Simulation summary

CH2CH2OH adsorbed on Ir(111) precovered with 1.9 hfac per nm², 1.61 nm² cell, hfac: hexafluoroacetylacetonate by optB88-vdW//rev-vdW-DF2 (remark: the same calculation in rev-vdW-DF2 missed its lab check on clean surfaces; the clean surface's cell may differ in width) -> change in adsorption energy relative to the clean surface (positive = weaker binding) -0.09 eV
chd adsorbed on Ru(0001) precovered with 1.9 (MeCp) per nm², 1.59 nm² cell, chd: 1,3-cyclohexadiene by r2SCAN+rVV10//rev-vdW-DF2 (remark: the same calculation in rev-vdW-DF2 missed its lab check on clean surfaces; the clean surface's cell may differ in width) -> change in adsorption energy relative to the clean surface (positive = weaker binding) 0.48 eV